Compound; Case; Method; Remark; net magnetic moment (spin only) in charge state +1 [μ_B]; Shortest bond length of the H atom, to O, charge state +1 [Å]; IAO partial charge on H (charge state +1) [e]
interstitially incorporated H close to where the SiO₂ film meets the 4H-SiC(11̄00) substrate; amorphous SiO₂ layer, 1.8 Å away from interface 2, bonded to 1 oxygen when the charge is +1 and to 1 carbon when it is -1; HSE06; one site in one model; 0.00; 1.021; 0.39